Simulation summary

[r2SCAN+rVV10] glassy B₄₇N₄₆C₇ (3.114 g/cc) (remark: a learned potential made the glass; the glass is under strong stress): average Born effective charge of B = 2.06 e, average Born effective charge of C = 0.06 e, average Born effective charge of N = -2.11 e
[r2SCAN+rVV10] glassy 60.1SiO₂–18.2Y₂O₃–16.8Al₂O₃–4.9B₂O₃ (mol%) (remark: a learned potential made the glass): average Born effective charge of Al = 2.78 e, average Born effective charge of B = 2.20 e, average Born effective charge of O = -1.82 e, average Born effective charge of Si = 3.19 e, average Born effective charge of Y = 3.61 e
[r2SCAN+rVV10] glassy 72HfO₂–22.2SiO₂–5.8La₂O₃ (mol%) (remark: a learned potential made the glass): average Born effective charge of Hf = 4.85 e, average Born effective charge of La = 4.24 e, average Born effective charge of O = -2.31 e, average Born effective charge of Si = 3.48 e
[r2SCAN+rVV10] glassy 41.5Ta₂O₅–21.1Al₂O₃–37.4GeO₂ (mol%) (remark: a learned potential made the glass): average Born effective charge of Al = 3.15 e, average Born effective charge of Ge = 3.67 e, average Born effective charge of O = -2.13 e, average Born effective charge of Ta = 5.61 e
[r2SCAN+rVV10] glassy 37.9Nb₂O₅–62.1SiO₂ (mol%) (remark: a learned potential made the glass; the cells have voids): average Born effective charge of Nb = 5.48 e, average Born effective charge of O = -2.08 e, average Born effective charge of Si = 3.79 e
[r2SCAN+rVV10] glassy 90.7HfO₂–9.3Lu₂O₃ (mol%) (remark: a learned potential made the glass): average Born effective charge of Hf = 4.91 e, average Born effective charge of Lu = 3.83 e, average Born effective charge of O = -2.47 e
[r2SCAN+rVV10] glassy 56.1SiO₂–25.9Al₂O₃–18B₂O₃ (mol%) (remark: a learned potential made the glass; the cells have voids): average Born effective charge of Al = 2.69 e, average Born effective charge of B = 2.19 e, average Born effective charge of O = -1.62 e, average Born effective charge of Si = 3.18 e
[r2SCAN+rVV10] glassy Ge₃₅As₂₈Se₃₇ (remark: a learned potential made the glass): average Born effective charge of As = -0.07 e, average Born effective charge of Ge = 1.91 e, average Born effective charge of Se = -1.87 e